Calculated properties

compound & space group & method & electron effective mass [m_e] & expt. \\
\hline
Ba$_3$Cu$_2$O$_4$F$_2$ & I4/mmm & r2SCAN & 0.86 & - \\
Cs$_3$Mo$_2$Br$_9$ (cesium molybdenum bromide) & P6$_3$/mmc & r2SCAN+U+rVV10 & 2.80 & - \\
LiCu$_3$TiS$_4$ (lithium copper titanium sulfide) & P$\bar{4}$3m & r2SCAN & 1.70 & - \\
Cs2SrMnCl6 & Fm-3m & r2SCAN+U+rVV10 & 4.30 & - \\
CuAlSnSe$_4$ (copper aluminum tin selenide) & I$\bar{4}$ & r2SCAN+rVV10 & 0.20 & - \\
KHIBr & Pm & r2SCAN+rVV10 & 0.40 & - \\
C7H5ON & P-1 & r2SCAN+rVV10 & 1.90 & - \\
39H-SiC & - & r2SCAN & 0.52 & SiC (phase not stated): electron mass 0.6 m_e (mean value) \\